First-principles data

[r2SCAN+rVV10] NaPb₂YBr₈ (P2/m): number of 6s electrons per lead atom in filled states = 2.0, centroid of the occupied Pb 6s PDOS (E_VBM = 0) = -6.37 eV, number of 6p electrons per lead atom in filled states = 1.3, number of 4d electrons per yttrium atom in filled states = 1.6, number of 4p electrons per bromine atom in filled states = 5.4, centroid of the occupied Br 4p PDOS (E_VBM = 0) = -1.64 eV
[r2SCAN] Ru₂ZrIn (P4/mmm): plasma frequency = 4.63 eV, v_F,rms = 5.02 ×10⁵ m/s, ρ_0λ product = 12.2 ×10⁻¹⁶ Ω m², minimum plasma energy ħω_p = 4.13 eV, plasma frequency along the direction where it is highest = 5.50 eV, electrical resistivity times electron mean free path (ρ·λ) for transport along the best axis = 9.37 ×10⁻¹⁶ Ω m²
[r2SCAN] TiNbCrIr (F4̄3m): 400–700 nm absorption cross section per volume of a sphere in water in the small-particle limit = 8.6 μm²/μm³, 700–1350 nm absorption cross section per volume of a sphere in water in the small-particle limit = 2.1 μm²/μm³
[r2SCAN] Ca₂Ag₃Sn₄ (Fmmm): 400–700 nm absorption cross section per volume of a sphere in water in the small-particle limit = 17 μm²/μm³, 700–1350 nm absorption cross section per volume of a sphere in water in the small-particle limit = 3.5 μm²/μm³